Simulation summary

- BaIn2Te4 (I422): HSE calculated least direct gap 1.92 eV, calculated band gap with spin-orbit coupling 1.29 eV, calculated least direct gap with spin-orbit coupling 1.87 eV